Simulation summary

| Formula | Space group | Case | Theory | Remark | Principal ²⁹Si hyperfine value (smallest in size) [MHz] | Principal ²⁹Si hyperfine value (middle in size) [MHz] | Principal ²⁹Si hyperfine value (largest in size) [MHz] |
|---|---|---|---|---|---|---|---|
| diamond cubic Si | Fd-3m | As on Si's site next to Se on Si's site, charge 0, spin 1/2, about C3v symmetry, nucleus: Si with 4 Si at 2.35 to 2.36 Å, 3.86 Å from the atom with the most spin, mean of 3 alike | DFT-HSE06 | probably depends on the cell's size; the isotropic part lacks core polarization | -15.4 | -15.6 | -17.8 |
| β-silicon nitride | - | oxygen–silicon defect pair (O_N–Si_N), charge -1, spin 1/2, on the N site with 3 Si at a mean 1.74 Å and the N site with 3 Si at a mean 1.74 Å, about C1 symmetry, nucleus: Si with 3 N at 1.74 to 1.78 Å and 1 Si at 2.19 Å, 4.72 Å from the atom with the most spin | DFT-HSE06 | the isotropic part lacks core polarization | -227 | -229 | -276 |
| HfSiO4 | I41/amd | Si on Hf's site next to Si on Hf's site, charge +1, spin 1/2, about C1 symmetry, nucleus: Si with 4 O at 1.59 to 1.68 Å, part of the defect, 3.97 Å from the atom with the most spin | DFT-HSE06 | the isotropic part lacks core polarization | 0.22 | 0.23 | -0.42 |
| 3C-silicon carbide | F-43m | silicon-site platinum (Pt_Si), 3C polytype, charge -1, spin 3/2, about Td symmetry, nucleus: Si with 4 C at 1.85 to 1.90 Å, 3.1 Å from the atom with the most spin, mean of 12 alike | DFT-HSE06 | the isotropic part lacks core polarization | 0.05 | 0.11 | -0.55 |
| α-quartz silica | - | silicon-site mercury (Hg_Si), charge +1, spin 3/2, about C1 symmetry, nucleus: Si with 4 O at 1.59 to 1.67 Å, 1.67 Å from the atom with the most spin | DFT-HSE06 | a lower, rearranged state exists; the ground state is unsure; the isotropic part lacks core polarization | 12.5 | 13.4 | 13.7 |
| rutile germania | - | nitrogen–silicon defect pair (N_O–Si_Ge), charge 0, spin 1/2, about C2v symmetry, nucleus: Si with 5 O at 1.80 to 1.81 Å and 1 N at 1.89 Å, part of the defect, 1.89 Å from the atom with the most spin | DFT-HSE06 | the isotropic part lacks core polarization | 27.5 | 27.6 | 27.7 |